With DFT-HSE06, we obtain for Al incorporated on the Mg sublattice in BaMg$_{5}$Bi$_{4}$ (#164) (2d site at (1/3, 2/3, 0.2)) a charge-state transition level (+/0) referenced to the VBM of 0.59 eV and a charge-state transition level (+/0) under the CBM of 0.00 eV.

With DFT-HSE06, we obtain for the Sn–vacancy complex (Sn$_{\mathrm{In}}$–Va$_{\mathrm{In}}$) in zincblende InP (remark: Sn_In–v_In can rearrange into a lower defect; v_In can rearrange into a lower defect) a pair binding energy (isolated defects minus complex) for E$_{F}$ = E$_{v}$ + E$_{g}$/2 of 0.67 eV and a pair binding energy (isolated defects minus complex) for n-type limit, E$_{F}$ = E$_{c}$ of 0.92 eV.

With DFT-r2SCAN, we obtain for an isolated Al solute atom in Zr$_{3}$Se (#62) (remark: it replaces Se) a solution energy E$_{sol}$ at solute saturation of 0.39 eV and a ΔV on adding the solute of 5.1 Å³ per solute atom.

With DFT-HSE06, we obtain for the (10-1) facet of alpha-Cu$_{2}$P$_{2}$O$_{7}$ (O termination above O (out of CuO), O (out of PO), P (out of PO), Cu (out of CuO) and O, from the bulk band edges) a CBM depth below vacuum of 5.13 eV.